Task: estimate the ωB97X-D3(BJ) result for gaseous Mo(tBu)F5⁻ (doublet, anion of: (tert-butyl)pentafluoromolybdenum).
Answer: lowest Hirshfeld spin population on a single F atom 0.03 and most positive spin population of an individual fluorine atom from Hirshfeld analysis 0.04

Q: What does ωB97X-D3(BJ) give for gaseous MoHF5⁺ (doublet, rearranged, cation of: pentafluorohydridomolybdenum)?
A: The lowest Hirshfeld spin population on a single F atom is 0.01 and the most positive spin population of an individual fluorine atom from Hirshfeld analysis is 0.09.

Task: estimate the ωB97X-D3(BJ) result for gaseous CrOF3 (name: trifluorooxochromium).
Answer: lowest Hirshfeld spin population on a single F atom 0.04 and most positive spin population of an individual fluorine atom from Hirshfeld analysis 0.07

Task: estimate the ωB97X-D3(BJ) result for gaseous Nb(SiH3)F4⁻ (doublet, anion of: tetrafluoro(silyl)niobium).
Answer: lowest Hirshfeld spin population on a single F atom 0.00 and most positive spin population of an individual fluorine atom from Hirshfeld analysis 0.07